Calculated properties

Within r2SCAN+rVV10, the (0001) surface plane of trigonal Ga<sub>2</sub>SeS (space group #164) (top layer Se, then Ga, from the bulk band edges) is found to have a CBM depth below vacuum of 3.75 eV.

The (111) surface of Gd4Hf3O12 (space group P-1) (ending in O over O and O, from the bulk band edges) was studied in DFT (r2SCAN), where its CBM depth below vacuum equals 1.70 eV.